First-principles data

formula  system  method  remark  result
methylated amorphous SiO2 (a model of SiOCH), with 2.8 Si-CH3 and 1.4 OH per nm², carrying the product of O-H* + CoCp(CO)2 → O-Co(CO)2* + CpH  reaction Co(CO)2* + H2 → CoH(CO)2* + H* (with that H on an atom that held the fragment), supercell area of 1.45 nm²  rev-vdW-DF2//r2SCAN+rVV10  not checked against measurements; one patch of a glass that a learned potential made; the slab may have a lower form  activation barrier relative to the adsorbed state 0.45 eV
Mo(110)-(2×1)-O (0.5 ML, threefold hollow sites)  bis(ethylcyclopentadienyl)ruthenium adsorbed on a full inhibitor layer of (dimethylamino)trimethylsilane (bound by SiMe3(NMe2) → SiC3H9* + C2H6N*; 1.1 per nm²), less one molecule per cell,, supercell area of 1.82 nm²  rev-vdW-DF2//r2SCAN+rVV10  not checked against measurements  adsorption energy for molecular (undissociated) adsorption, negative if favorable -0.98 eV
pristine W(110)  MoCl5 adsorbed on a full inhibitor layer of octylphosphonic acid (bound by OctPO3H2 → PC8H18O3* + ½ H2; 5.4 per nm²), less one molecule per cell,, surface cell area 1.48 nm², p = 10 Pa  transition-state theory on optB88-vdW//r2SCAN+rVV10  not checked against measurements; the adsorbed precursor is ionized, so this holds only at about one per cell; the reference layer relaxed to a lower form; with estimated vibrations  lg θeq for molecular adsorption at 400 °C, with no reactions considered -1.7
pristine Cu(111)  reaction [C2F3O2]* + Ru(tmm)(CO)3 → [C2F3O2]Ru(tmm)(CO)2* + CO (Ru(tmm)(CO)3 = tricarbonyl(trimethylenemethane)ruthenium) at a full inhibitor layer of CF3COOH (bound by CF3COOH → C2O2F3* + ½ H2; 6.1 per nm²), surface cell area 1.48 nm², p = 10 Pa  transition-state theory on optB88-vdW//r2SCAN+rVV10  not checked against measurements; with estimated vibrations  decadic logarithm of the rate constant for release of the gaseous product from the surface in s⁻¹ at 250 °C 12.6
amorphous HfO2 with 6.7 F per nm²  reaction [C6H7N]* + HfCl4 → [C6H7N]·HfCl4 at a full inhibitor layer of aniline (bound by aniline → aniline*; 3.3 per nm²), 1.19 nm² cell  HSE06-D3(BJ)//r2SCAN+rVV10  not checked against measurements; an unconfirmed saddle; one patch of a glass that a learned potential made; the slab has a lower form  activation barrier relative to the adsorbed state 0.59 eV
amorphous WO3, OH coverage 4.1 nm⁻² (native WOx model)  reaction O-H* + Ru(PhEt)(Et-chd) → O-Ru(PhEt)(Et-chd·H)* (Ru(PhEt)(Et-chd) = (1-ethyl-1,4-cyclohexadiene)(ethylbenzene)ruthenium), surface cell area 1.46 nm², p = 10 Pa  transition-state theory on r2SCAN+rVV10  this method missed its lab check on sticking probabilities; a higher saddle may lie on the way; a lower path may exist; an electron probably moves on adsorption; an upper limit; crowded by its periodic images; one patch of a glass that a learned potential made; the adsorbed molecule is an ion; the product can fall back, so it assumes a further step that takes 1 s; with estimated vibrations  lg(r_net / s⁻¹) per site, competing pathways excluded, T = 150 °C -2.9; lg(r_net / s⁻¹) per site, competing pathways excluded, T = 250 °C -2.7; lg(r_net / s⁻¹) per site, competing pathways excluded, T = 350 °C -2.7; lg(r_net / s⁻¹) per site, competing pathways excluded, T = 450 °C -4.0
a-Si3N4 with 4.3 F/nm² and 4.3 NH/nm²  (1-ethyl-1,4-cyclohexadiene)(ethylbenzene)ruthenium adsorbed, supercell area of 1.16 nm²  HSE06-D3(BJ)//r2SCAN+rVV10  not checked against measurements; crowded by its periodic images; one patch of a glass that a learned potential made; the slab has a lower form  adsorption energy for molecular (undissociated) adsorption, negative if favorable -1.11 eV
amorphous Al2O3 surface with an OH density of 7.2 nm⁻²  reaction O-[C8H11O2Si]* + MoO2Cl2 → O-MoOCl2(O[C8H11O2Si])* at a full inhibitor layer of trimethoxy(phenyl)silane (bound by SiPh(OMe)3 + H* → SiC8H11O2* + CH4O; 1.8 per nm²), supercell area of 1.11 nm²  optB88-vdW//r2SCAN+rVV10  not checked against measurements; one patch of a glass that a learned potential made; the slab has a lower form  reaction energy from the separated reactants to the adsorbed products -1.10 eV
clean TiN (100) facet  tricarbonyl(cycloheptatriene)molybdenum adsorbed on a full inhibitor layer of acetylacetone (enol) (bound by Hacac → C5H7O2* + ½ H2; 3.4 per nm²), less one molecule per cell,, supercell area of 1.78 nm²  rev-vdW-DF2//r2SCAN+rVV10  not checked against measurements  adsorption energy for molecular (undissociated) adsorption, negative if favorable -0.25 eV
fully H-covered 4H-SiC(0001) with one adatom on each top Si site  tetrakis(ethylmethylamido)hafnium adsorbed, supercell area of 1.56 nm²  r2SCAN+rVV10  on the hexagonally stacked one of this polytype's two terraces  shortest H_mol···H_surf contact 2.24 angstrom; Q_Bader(adsorbate) -0.01 e
pristine Ru(0001)  reaction Si(OH)(OtBu)3 → C12H27O4Si* + H* (by O-H scission; Si(OH)(OtBu)3 = tris(tert-butoxy)(hydroxy)silane) at a full inhibitor layer of (dimethylamino)trimethylsilane (bound by SiMe3(NMe2) → SiC5H14N* + ½ H2; 1.9 per nm²), less one molecule per cell,, surface cell area 1.57 nm², p = 10 Pa  transition-state theory on r2SCAN+rVV10  not checked against measurements; an unconfirmed saddle; assumes that the H is carried off; with estimated vibrations  lg(r_net / s⁻¹) per site, competing pathways excluded, T = 150 °C 4.2; lg(r_net / s⁻¹) per site, competing pathways excluded, T = 250 °C 4.2; lg(r_net / s⁻¹) per site, competing pathways excluded, T = 350 °C 4.1
Cu2O(100) with 5.6 bridging OH per 100 Å² (model for the native oxide on copper)  HfCl4 adsorbed on a full inhibitor layer of acetylacetone (enol) (bound by Hacac + OH* → C5H7O2* + H2O; 2.8 per nm²), less one molecule per cell,, surface cell area 1.43 nm², p = 10 Pa  transition-state theory on rev-vdW-DF2//r2SCAN+rVV10  not checked against measurements; with estimated vibrations  lg θeq for molecular adsorption at 250 °C, with no reactions considered 0.0
pristine Pt(111)  MoCl5 adsorbed on a full inhibitor layer of pyridine (bound by pyridine → C5H4N* + ½ H2; 4.2 per nm²), supercell area of 1.67 nm²  transition-state theory on r2SCAN+rVV10  not checked against measurements; each molecule is taken to wait as the bound ion; the adsorbed precursor is ionized, so this holds only at about one per cell; with estimated vibrations  activation energy for molecular desorption from the Arrhenius equation at 400 °C 2.16 eV; log10 of the attempt frequency for molecular desorption in s⁻¹ at 400 °C 16.8; log10 k_des (k_des in s⁻¹) for desorption of the intact molecule at 250 °C -4.0; log10 k_des (k_des in s⁻¹) for desorption of the intact molecule at 400 °C 0.7; log10 k_des (k_des in s⁻¹) for desorption of the intact molecule at 550 °C 3.6
bare TiC(100)  reaction Hf(NMe2)4 → C8H23HfN4* + H* (by C-H scission; Hf(NMe2)4 = tetrakis(dimethylamido)hafnium) at a full inhibitor layer of butanethiol (bound by BuSH → C4H9S* + H*; 2.5 per nm²), 1.21 nm² cell  r2SCAN+rVV10  not checked against measurements  reaction energy from the separated reactants to the adsorbed products 0.03 eV
disordered RuO2 on Ru(0001) with an OH density of 3.8 nm⁻² (ruthenium native-oxide model)  reaction AlMe2(OiPr) → AlMe(OiPr)* + Me* (AlMe2(OiPr) = isopropoxodimethylaluminium), supercell area of 1.57 nm²  r2SCAN+rVV10  a structure isn't fully relaxed; one patch of a glass that a learned potential made; the reference surface relaxed to a lower form  dTS(Al–C) of the bond cleaved in the reaction 2.96 angstrom; lower bound on the imaginary frequency along the reaction coordinate at the transition state 91 cm^-1; ZPE correction to the transition-state energy, relative to the separated reactants 0.10 eV
Si(100)-(2×1), with one H on each dimer atom  reaction NiCp2 → NiC10H10* (in which the surface's Si-Si bond parts; NiCp2 = bis(cyclopentadienyl)nickel), 1.18 nm² cell, gas at 10 Pa  transition-state theory on r2SCAN+rVV10  this method missed its lab check on sticking probabilities; a spin crossing wasn't calculated; its electronic state is in doubt; with estimated vibrations  lg(A/s⁻¹) for the forward reaction of the adsorbed reactant, T = 250 °C 11.8; log10 of the rate constant from the adsorbed state in s⁻¹ at 250 °C -5.6
amorphous MoO3, OH coverage 4.1 nm⁻² (native MoOx model)  bis(ethylcyclopentadienyl)ruthenium adsorbed on a full inhibitor layer of ethanol (bound by EtOH + OH* → C2H5O* + H2O; 3.4 per nm²), less one molecule per cell,, surface cell area 1.46 nm², p = 10 Pa  transition-state theory on optB88-vdW//r2SCAN+rVV10  not checked against measurements; one patch of a glass that a learned potential made; the adsorbed precursor is ionized, so this holds only at about one per cell; with estimated vibrations  lg θeq for molecular adsorption at 250 °C, with no reactions considered -2.3
wurtzite-type CoO(0001) surface with a bridging OH coverage of 5.7 nm⁻² (model of the native oxide of Co)  reaction O-H* + Mo(NtBu)2(NMe2)2 → O-Mo(NtBu)2(NMe2)* + HNMe2 (Mo(NtBu)2(NMe2)2 = bis(tert-butylimido)bis(dimethylamido)molybdenum), surface cell area 1.40 nm², p = 10 Pa  transition-state theory on HSE06-D3(BJ)//r2SCAN+rVV10  not checked against measurements  Arrhenius-form activation energy for release of the gaseous product from the surface at 250 °C 0.67 eV; decadic logarithm of the rate constant for release of the gaseous product from the surface in s⁻¹ at 250 °C 12.0